Simulation summary

[HSE06 on r2SCAN geometries] amorphous In-Zn oxide (In:Zn = 1:3), O atom (bonded to 1 In and 3 Zn; 3.33 Å from the defect) at interstitial H (charge +1; as a hydroxyl; nearest metals Zn at 2.4 Å, Zn at 2.4 Å, Zn at 2.5 Å, Zn at 2.9 Å and Zn at 2.9 Å) (remark: such values missed their lab check; a learned potential made the glass): ¹⁷O C_Q = 2.44 MHz
[HSE06 on r2SCAN geometries] low-density a-InGaZnO4 (ρ = 5.53 g/cm³), O atom (bonded to 1 In, 1 Ga and 2 Zn; 2.44 Å from the defect) at an O vacancy holding two H (charge 0; as two H on metals; the missing O was bonded to 2 In, 1 Ga and 1 Zn; nearest metals Ga at 1.7 Å, Zn at 2.1 Å, In at 2.5 Å, In at 2.8 Å and Ga at 2.9 Å) (remark: such values missed their lab check; a learned potential made the glass): ¹⁷O C_Q = -3.27 MHz
[DFT-r2SCAN] amorphous In-Ga-Zn oxide (In:Ga:Zn = 3:2:1), O atom (bonded to 1 In and 2 Ga; 3.38 Å from the defect) at interstitial H (charge +1; as a hydroxyl; nearest metals In at 2.6 Å, Ga at 2.6 Å, In at 2.8 Å, In at 3.1 Å and In at 3.1 Å) (remark: such values missed their lab check; a learned potential made the glass; includes a lasting rearrangement of the glass): ¹⁷O C_Q = 6.06 MHz, quadrupolar asymmetry parameter ηQ = 0.24
[LAK on r2SCAN geometries] amorphous oxide with a metal composition of In:Ga:Zn = 2:1:2, O atom (bonded to 2 In and 1 Zn; 3.79 Å from the defect) at interstitial H (charge -1; as H on metal; nearest metals Zn at 1.8 Å, In at 1.9 Å, Zn at 2.4 Å, In at 3.3 Å and Zn at 3.4 Å) (remark: such values missed their lab check; a learned potential made the glass; usually not the lowest form at this charge): ¹⁷O C_Q = -2.86 MHz